First-principles data

We ran MACE-MPA-0 (machine-learned potential) on Ti2NbPt [No. 40] and found that its min. optical phonon freq. at Γ (imag. as negative) is 84.67 cm⁻¹.

When Ga2ScAlO6 [No. 12] is calculated with DFT (PBEsol), the min. optical phonon freq. at Γ (imag. as negative) is -95.20 cm⁻¹, the average electronic part of the relative permittivity is 4.465 and the zero-frequency electronic refractive index (directional average) is 2.113.

We ran PET-OMat-S (machine-learned potential) on Ca2Cu3As [No. 166] and found that its min. optical phonon freq. at Γ (imag. as negative) is 82.53 cm⁻¹.

We ran rVV10 on HfZrPtTe6 [No. 8] and found that its min. optical phonon freq. at Γ (imag. as negative) is 46.42 cm⁻¹.

When La2CI2 [P-3m1] is calculated with rev-vdW-DF2, the min. optical phonon freq. at Γ (imag. as negative) is -128.8 cm⁻¹.

When MgHg3SeTe3 [No. 156] is calculated with DFT (PBEsol), the min. optical phonon freq. at Γ (imag. as negative) is 17.90 cm⁻¹.

We ran PET-OMat-S (machine-learned potential) on TaMn4Al3 [No. 123] and found that its min. optical phonon freq. at Γ (imag. as negative) is 93.89 cm⁻¹.

We ran PET-OMat-S (machine-learned potential) on La12CoAuIn4 [P-62m] and found that its min. optical phonon freq. at Γ (imag. as negative) is -32.53 cm⁻¹.

We ran BLYP on Y3O4Br [No. 123] and found that its min. optical phonon freq. at Γ (imag. as negative) is -51.85 cm⁻¹.

When Sr4InSi3 [No. 25] is calculated with MACE-MPA-0 (machine-learned potential), the min. optical phonon freq. at Γ (imag. as negative) is 45.32 cm⁻¹.

We ran DFT (PBEsol) on NiAg5In4 [No. 12] and found that its min. optical phonon freq. at Γ (imag. as negative) is 31.35 cm⁻¹.

We ran PET-OMat-S (machine-learned potential) on RuPdAs [F-43m] and found that its min. optical phonon freq. at Γ (imag. as negative) is 200.1 cm⁻¹.

We ran SevenNet-l3i5 (machine-learned potential) on Y2MnIr4As3 [No. 115] (remark: not the ground state; doubtful: it relaxed to a cell whose proportions differ from the given one's by over 8%) and found that its min. optical phonon freq. at Γ (imag. as negative) is 44.00 cm⁻¹.

When CaVI4 [No. 10] is calculated with PET-OMat-S+D3(BJ) (machine-learned potential), the min. optical phonon freq. at Γ (imag. as negative) is 57.42 cm⁻¹.

When YCdAsO [No. 129] is calculated with r2SCAN meta-GGA, the min. optical phonon freq. at Γ (imag. as negative) is 39.57 cm⁻¹.

We ran GAM on AuBe5-type UNi5 and found that its min. optical phonon freq. at Γ (imag. as negative) is 108.8 cm⁻¹.

We ran MACE-MPA-0 (machine-learned potential) on Ti4WN5 [I4/mmm] and found that its min. optical phonon freq. at Γ (imag. as negative) is 62.12 cm⁻¹.

When Pt3Co2 [Cmmm] is calculated with PET-OMat-S (machine-learned potential), the min. optical phonon freq. at Γ (imag. as negative) is 72.26 cm⁻¹.

We ran HSE06+D3(BJ) on C23H11F5O2S2 [No. 2] (external pressure of 1 GPa) and found that its min. optical phonon freq. at Γ (imag. as negative) is 37.16 cm⁻¹.

We ran GFN1-xTB (tight binding) on In8P7Sb [No. 115] and found that its min. optical phonon freq. at Γ (imag. as negative) is 29.06 cm⁻¹.

We ran rVV10 on C5H4Br2OS2 [No. 15] (external pressure of 1 GPa) and found that its min. optical phonon freq. at Γ (imag. as negative) is 44.51 cm⁻¹.

We ran MACE-MPA-0 (machine-learned potential) on Tl2H4AsPO8 [No. 5] and found that its min. optical phonon freq. at Γ (imag. as negative) is 38.86 cm⁻¹.

When ZrNbSi2As2 [No. 99] is calculated with PET-OMAD-S (machine-learned potential), the min. optical phonon freq. at Γ (imag. as negative) is 106.4 cm⁻¹.

When CoNi2In3 [No. 123] is calculated with SevenNet-0 (machine-learned potential), the min. optical phonon freq. at Γ (imag. as negative) is 63.99 cm⁻¹.

When Sr2B2SiO7 [No. 113] is calculated with SevenNet-0 (machine-learned potential), the min. optical phonon freq. at Γ (imag. as negative) is 91.48 cm⁻¹.

When Ca2In6SiGe [Amm2] is calculated with PET-OMat-S (machine-learned potential), the min. optical phonon freq. at Γ (imag. as negative) is -43.54 cm⁻¹.

When W2Co3Ni3 [No. 155] is calculated with MACE-MPA-0 (machine-learned potential), the min. optical phonon freq. at Γ (imag. as negative) is 70.80 cm⁻¹.

We ran PET-OMat-S (machine-learned potential) on Sc6MoO12 [No. 148] and found that its min. optical phonon freq. at Γ (imag. as negative) is 129.8 cm⁻¹.

We ran MACE-MPA-0 (machine-learned potential) on barium calcium tungsten oxide [No. 225] and found that its min. optical phonon freq. at Γ (imag. as negative) is -90.01 cm⁻¹.

We ran rVV10 on C6H2B2F2Se4 [No. 2] and found that its min. optical phonon freq. at Γ (imag. as negative) is 34.64 cm⁻¹.

We ran DFT (PBEsol) on Ta2WMo5 [No. 139] and found that its min. optical phonon freq. at Γ (imag. as negative) is 120.1 cm⁻¹.

When Cs2TaBr4I2 [No. 139] is calculated with SevenNet-l3i5 (machine-learned potential), the min. optical phonon freq. at Γ (imag. as negative) is 19.32 cm⁻¹.